First-principles data

Compound & Space group & System & Method & Remark & Result & experiment \\
\hline
zinc-blende SiGe & - & neutral Ge self-interstitial, 32-atom supercell & PBE & - & largest shift of a host atom 0.095 Å & - \\
Bi$_{3}$SbS$_{3}$Te$_{3}$ & Cm & - & PET-OMat-S (machine-learned potential) & - & lowest optical phonon at the zone centre (negative if imaginary) 30.79 cm⁻¹ & - \\
EuCd2As2 & No. 164 & (0001) slab, film thickness 7.1 Å & PBEsol & doubtful & density of states within about 0.2 eV of the Fermi level 0.350 states/eV per atom; spin polarisation near the Fermi level 91.06 % & - \\
1T-HfS2 & P-3m1 & sheet, 1 layer & PBE0@PBE & - & ionization energy 7.2 eV & - \\
CdSiBi$_{2}$ & I$\bar{4}$2d & (110) surface plane, film thickness 4.6 Å & r2SCAN & - & mean distance to the nearest neighbour 2.658 Å; distance between the film's outermost nuclei 3.710 Å; shortest distance between two atoms 2.575 Å & - \\
SnMg$_{2}$SiN$_{4}$ & I$\bar{4}$ & neutral Si antisite on the Mg site (site 2 of 2), 40-atom supercell & PBEsol & - & mean outward shift of the defect site's first shell of neighbours -0.288 Å; largest shift of a host atom 0.290 Å & - \\
NbLaBa$_{2}$O$_{6}$ & C2/m & (010) surface plane, film thickness 12.3 Å & AM05 & - & ionization energy 4.7 eV & - \\
Co2NiSi6 & I4/mmm & neutral Si-on-Co antisite, 45-atom cell & r2SCAN & - & density of states within about 0.4 eV of the Fermi level 0.181 states/eV per atom & - \\
SnPbS2 & P4/mmm & Ga substituting for Pb, 1 in 8 & PET-MAD-S 1.6 (machine-learned potential) & - & substitution energy 0.9 eV & - \\
Be3B2O6 & P42/mnm & - & PBEsol & - & energy of formation -2.5 eV/atom & Be3B2O6 (phase not stated): formation enthalpy -3104 kJ/mol (single crystal, 298 K, reaction calorimetry) \\
In3GaSe4 & Cm & sheet, 1 layer & LDA & doubtful & ionization energy 5.9 eV & - \\
BiNiPdSb & P3m1 & (11$\bar{2}$0) surface plane, film thickness 8.3 Å & PBE & - & work function 4.5 eV & - \\
CdCaLi$_{4}$Ge$_{2}$ & R$\bar{3}$m & In substitutional on Ca, 1 in every 4 substituted & vdW-DF-cx & doubtful: it includes the strain energy of another functional's geometry & substitution energy 0.6 eV & - \\
L10 FeNi & - & neutral O interstitial defect, 32-atom supercell & PBEsol & - & density of states within about 0.4 eV of the Fermi level 0.853 states/eV per atom; spin polarisation near the Fermi level -25.14 %; net spin moment of the cell 50.31 μB; largest spin moment on one atom 2.573 μB & - \\
rock-salt ZrN & Fm-3m & (001) surface, 11.5 Å film & PBE & - & density of states within about 0.2 eV of the Fermi level 0.341 states/eV per atom & - \\
FeVB$_{2}$ & Amm2 & (010) surface plane, film thickness 7.5 Å & PBE & - & surface energy 3.6 J/m2 & - \\
HfNbN2 & P-3m1 & (11-20) surface, 4.5 Å film & LDA & - & surface energy 3.0 J/m2 & - \\
Re$_{2}$YSiB & Cmcm & - & RPBE & - & energy of formation -0.4 eV/atom & - \\
RhCu$_{3}$ & Pm$\bar{3}$m & - & PET-MAD-S 1.6 (machine-learned potential) & - & shear modulus (Hill average) 58.62 GPa; Young's modulus (Hill average) 155.1 GPa; highest zone-centre vibration of the computed cell 250.5 cm⁻¹; energy of mixing from Rh and Cu in the Fm-3m structure 26.58 meV/atom; Poisson's ratio (Hill average) 0.323; longitudinal speed of sound in a polycrystal 4.734 km/s & - \\
Nb$_{4}$CNS$_{2}$ & P$\bar{3}$m1 & - & MACE-MPA-0 (machine-learned potential) & - & elastic constant C44 101.7 GPa & - \\
PbCdPt & F$\bar{4}$3m & - & MACE-MPA-0 (machine-learned potential) & - & shear modulus (Hill average) 13.67 GPa; Young's modulus (Hill average) 37.88 GPa; elastic constant C11 76.73 GPa; elastic constant C12 44.56 GPa; elastic constant C44 12.26 GPa; Poisson's ratio (Hill average) 0.386 & - \\
Cu3Si & - & (100) film, about 7 Å thick & LDA & - & work function 4.8 eV & - \\
copper(II) selenide (CuSe) & P4/nmm & - & PBE+D3(BJ) & - & density of states within about 0.4 eV of the Fermi level 0.668 states/eV per atom & - \\
MoSSe & Cm & - & r2SCAN+D3(BJ) & - & hole mass (harmonic mean over directions) 0.830 m_e & - \\
cesium dichloroiodide (CsICl$_{2}$) & R$\bar{3}$m & (11$\bar{2}$0) surface plane, film thickness 12.0 Å & HSE06@PBE & - & electron affinity 3.2 eV & - \\
γ-CuTi & P4/nmm & (100) surface plane, film thickness 6.2 Å & PBE & - & surface energy 2.0 J/m2 & - \\
wurtzite AlN & P63mc & Sn substituting for Al, 1 in 24 & LDA & - & net spin moment of the cell 0.924 μB; largest spin moment on one atom 0.174 μB & - \\
VIn$_{2}$PO$_{8}$ & Amm2 & - & LDA & doubtful: it includes the strain energy of another functional's geometry & energy of formation -2.3 eV/atom & - \\
molybdenum dichloride dioxide (MoO$_{2}$Cl$_{2}$) & Pmc2$_{1}$ & - & HSE06@PBE & - & calculated band gap 3.4 eV & - \\
4H-silicon carbide & - & (10$\bar{1}$0) surface plane, film thickness: 5.4 Å, termination: H & PBEsol & - & electron affinity 1.8 eV & - \\
Sn3Ge3C2 & R3m & - & PET-MAD-S 1.6 (machine-learned potential) & - & highest zone-centre vibration of the computed cell 885.4 cm⁻¹ & - \\
GeSiO$_{4}$ & Cmmm & B substitutional on Si, 1 in every 8 substituted & PBE & - & substitution energy 5.0 eV & - \\